Calculated properties

## CrIn2S4 [Imma]
r2SCAN meta-GGA results
density of states within about 0.4 eV of the Fermi level: 0.311 states/eV per atom
spin polarisation near the Fermi level: 46.91 %
largest spin moment on one atom: 3.410 μB

## α-Cu3V2O8 [P-1], carbon-on-oxygen substitution (C_O) (site 2 of 4), site fraction 1/16
DFT (PBEsol) results
density of states within about 0.4 eV of the Fermi level: 0.281 states/eV per atom
spin polarisation near the Fermi level: -32.19 %
net spin moment of the cell: 1.999 μB
largest spin moment on one atom: 0.487 μB

## Ir6CoGa5 [Immm]
r2SCAN meta-GGA results
density of states within about 0.4 eV of the Fermi level: 0.202 states/eV per atom
spin polarisation near the Fermi level: -4.44 %
largest spin moment on one atom: 2.038 μB

## Mn3ZnC [Pm-3m]
rev-vdW-DF2 results
density of states within about 0.4 eV of the Fermi level: 0.951 states/eV per atom
spin polarisation near the Fermi level: -21.77 %
largest spin moment on one atom: 1.788 μB
measured: ordered moment 1.6 μB (cubic, for Mn, ferromagnetic cubic phase, between 233 K and 380 K)